At the r2SCAN+U level, VZnLiO4 in R3, No. 146 shows a shear modulus of 24 GPa and a Young's modulus of 65 GPa.

According to r2SCAN, CoZr4 in I4/mmm, No. 139 has an energy of formation of -0.09 eV per atom.

According to r2SCAN, MnCo5Ga2 in R-3m has a volume of 11.5 Å³ per atom.

According to r2SCAN+rVV10, RuTa8 in I4/mmm, No. 139 has a density of 16.53 g/cm³, an energy above competing phases of 7 meV/atom, a cohesive energy of 8.31 eV/atom and a states at Fermi level of 0.92 per eV per atom.

At the PBEsol level, CoScSi in P-62m, No. 189 shows an energy of formation of -0.82 eV per atom.

According to r2SCAN+rVV10, ScAsTe in P4/nmm has a volume of 22.1 Å³ per atom.

At the r2SCAN, against HSE06's band edges level, Co in an interstitial position (Co(i)) in SnIn2O5 in Pnma, No. 62 shows a defect's deepest level, from the nearer band edge of 1.13 eV.

According to r2SCAN+rVV10, Zn2CdMgO4 in I-42m, No. 121 has a volume of 12.7 Å³ per atom.

According to r2SCAN+rVV10, without spin-orbit coupling, averaged at 300 K, over all directions, Ho4O4S3 in Amm2, No. 38 has a mean hole mass of 0.89 mₑ.

According to r2SCAN, NaMg2Si3O9H in P-1, No. 2 has a volume of 10.3 Å³ per atom.

According to HSE06, Rh2CaO4 in Pnma, No. 62 has a complexity factor of the electrons in HSE06 of 1, an electron mass in HSE06, in the lightest direction of 0.96 mₑ, an electron mass in HSE06, in the heaviest direction of 1.23 mₑ, a least vertical distance from the electrons' band to the next, near its edge, in HSE06 of 0.37 eV, an assured complexity factor of the electrons in HSE06 of 1 and an assured density-of-states mass of the electrons in HSE06 of 1.07 mₑ.

According to HSE06, CuBeGaSe3 in Cm has a calculated band gap of 1.79 eV.

At the r2SCANh level, Be16OSe8S7 in I-42m, No. 121 shows a net moment of 0.00 μB per atom.

According to r2SCANh, Zr7GeO8Se8 in R3, No. 146 has a calculated band gap with spin-orbit coupling of 1.38 eV, a density of 6.04 g/cm³ and an energy above competing phases of 167 meV/atom.

At the r2SCAN level, ordered Mg0.5Zn0.5S in Pna2_1, No. 33 shows a binding energy of a hydrogen-like donor of 70.0 meV, an orbital radius of a hydrogen-like donor of 14.0 Å and a static permittivity that screens a point charge of 7.4.

At the r2SCAN level, the (130) surface of ThGe2 in Cmmm shows a work function of 3.86 eV.

According to the study of a defect (r2SCAN+rVV10, against HSE06's band edges), Pb on As's site in Sb3AsS6 in Pmc21 has a defect's formation energy in mid-gap, under the growth that favours it of -0.14 eV.

At the r2SCAN level, the (210) surface plane of Mg4TeO7 in F-43m, No. 216 (remark: may be polar) shows a surface energy of 0.98 J/m².

At the r2SCAN level, the (10-10) surface plane of AgLaF4 in P-6, No. 174 (remark: may be polar) shows a surface energy of 0.79 J/m².

According to r2SCAN, the neutral N vacancy (V(N)) in Zr4UN5 in I4/m, No. 87 (N-rich growth conditions) has a defect formation energy of 3.94 eV.

At the rev-vdW-DF2 level, the (001) surface plane of As3Se2 in C2/m, No. 12 shows an ionization potential of 5.11 eV.

At the r2SCAN level, TaSi in Immm, No. 71 shows a density of 10.60 g/cm³, an energy above competing phases of 91 meV/atom, a cohesive energy of 6.80 eV/atom and a states at Fermi level of 0.14 per eV per atom.

At the r2SCAN+rVV10 level, the neutral Sc vacancy (V(Sc)) in NiAs-type ScTe shows a change of the net moment by a vacancy of 0.00 μB.

According to r2SCAN, HfZr2N4 in Pnma has a bulk modulus of 218 GPa.

According to r2SCAN, Rh3Np in Pm-3m, No. 221 has a density of 13.95 g/cm³, an energy above competing phases of -90 meV/atom, a cohesive energy of 5.73 eV/atom and a states at Fermi level of 1.08 per eV per atom.

At the r2SCAN, for its lowest face level, Ru2BiO6 in P-31m, No. 162 shows a surface energy of 0.66 J/m² and an ionisation energy of the face of 4.26 eV.

At the HSE06 level, Dy12Ge5S28 in P1, No. 1 (remark: 4f levels left out) shows a calculated band gap with spin-orbit coupling of 1.89 eV.

At the HSEsol level, YSm7Cs8Ge8Se32 in P1, No. 1 (remark: 4f levels left out) shows a calculated band gap with spin-orbit coupling of 2.46 eV.

According to r2SCAN, the (10-12) surface plane of La3Ca2Ge3 in P6_3/mcm, No. 193 has a work function of 3.07 eV.

At the r2SCAN level, B in an interstitial position (B(i)) in Al2Ta3N in P4_132, No. 213 shows a change of the cell's net moment with one B atom added of 0.00 μB.

At the r2SCAN level, ordered Ba0.5Sr0.5O in R-3m, No. 166 shows a bulk modulus of 83 GPa.

According to DD-r2SCANH with spin-orbit coupling, BaGeTeO6 in P-6c2, No. 188 has a calculated band gap of 6.59 eV.